Calculated properties

With DFT (r2SCAN), we obtain for Nb in dilute solid solution in AlFe2B2 MAB phase (remark: it replaces Fe) a solution energy E_sol at solute saturation of 1.83 eV, a ΔV of 7.7 Å³ per solute atom and a magnetic moment of the solute atom of -0.1 μB.
Calculations on Ru in dilute solid solution in AlTi2C MAX phase (space group P6_3/mmc) with DFT (r2SCAN) (remark: it replaces Al) yield a solution energy E_sol at solute saturation of 1.86 eV, a ΔV of -5.6 Å³ per solute atom and a magnetic moment of the solute atom of 0.2 μB.
With DFT (r2SCAN), we obtain for Sn in dilute solid solution in Pt3Ni (space group P4/mmm) (remark: it replaces Pt) a solution energy E_sol at solute saturation of 0.48 eV and a ΔV of 4.1 Å³ per solute atom.
Calculations on a dilute Cu solute in HfRh (space group Pm-3m) with DFT (r2SCAN) (remark: it replaces Rh) yield a solution energy E_sol at solute saturation of 0.05 eV and a ΔV of -0.7 Å³ per solute atom.
With DFT (r2SCAN), we obtain for a dilute La solute in NbAs (space group I41md) (remark: it replaces Nb) a solution energy E_sol at solute saturation of 3.83 eV and a ΔV of 19.8 Å³ per solute atom.
With DFT (r2SCAN), we obtain for Te in dilute solid solution in Al8Mn4Ho (space group I4/mmm) (remark: it replaces Al) a solution energy E_sol at solute saturation of 2.88 eV and a ΔV of 10.2 Å³ per solute atom.
Calculations on a dilute Hf solute on Ti's site in Ti2CN (space group P4/mmm) with DFT (r2SCAN) yield a solution energy E_sol at solute saturation of 0.30 eV and a ΔV of 5.1 Å³ per solute atom.
Calculations on Sb in dilute solid solution in Ru2ThSi2 (space group I4/mmm) with DFT (r2SCAN) (remark: it replaces Si) yield a solution energy E_sol at solute saturation of 0.39 eV and a ΔV of 8.9 Å³ per solute atom.